SrMgZnN$_2$ (space group I4mm); DFT-r2SCAN; lowest q = 0 optical phonon frequency ν$_{opt}$ (minus sign if imaginary): -201.3 cm⁻¹
ZnInGaSe$_4$ (space group I$\bar{4}$); DFT-PBEsol (remark: doubtful); mean clamped-ion dielectric constant: 8.252; polarization-averaged long-wavelength refractive index: 2.873
MgZn3Cl8 (space group C2); DFT-PBEsol; conduction-band effective mass: 0.47 mₑ
Na3MnH6 (space group R-3), -3.6% biaxial strain in the (11-20) plane; DFT-PBEsol; magnetic moment per atom: 0.20 Bohr magnetons per atom
CaTiIr (space group P4/nmm); PET-OMat-S (machine-learned potential); B$_0$: 61 GPa
MgPbP2 (space group I-42d); DFT-HSE06; calculated smallest valence-to-conduction band gap at the same k-point: 1.101 eV; direction-averaged hole mass m$_h$ (harmonic mean): 0.252 mₑ
HfSn2S6 (space group R-3), at 1.5 GPa; DD-r2SCANH; calculated smallest valence-to-conduction band gap at the same k-point: 2.075 eV
Ta$_4$Pd$_5$Au (space group Cmmm); DFT-HSE06; calculated band gap: 0.00 eV
In$_4$GeSb$_2$Te (space group I$\bar{4}$2m); DFT-r2SCAN; lowest q = 0 optical phonon frequency ν$_{opt}$ (minus sign if imaginary): 40.85 cm⁻¹; average κ$_L$ at 300 K: 6.526 W m⁻¹ K⁻¹; lattice thermal conductivity κ$_⊥$ (normal to c) at 300 K: 6.577 W m⁻¹ K⁻¹; lattice contribution to the c-axis thermal conductivity at 300 K: 6.423 W m⁻¹ K⁻¹; average lattice thermal conductivity of the isotopically pure crystal at 300 K: 6.570 W m⁻¹ K⁻¹
Mg2Cd4S3Se3 (space group P3m1); DFT-r2SCAN; lowest q = 0 optical phonon frequency ν$_{opt}$ (minus sign if imaginary): 24.41 cm⁻¹; mean clamped-ion dielectric constant: 5.173; polarization-averaged long-wavelength refractive index: 2.275
BaRhInSn (space group R3m); SCAN; DOS within ~0.2 eV of E$_F$: 0.629 states/eV per atom; mean carrier speed at the Fermi energy: 4.650 10⁵ m/s
Li$_2$MgC$_2$O$_6$ (space group R$\bar{3}$m); GW (G₀W₀@PBEsol); calculated smallest valence-to-conduction band gap at the same k-point: 6.592 eV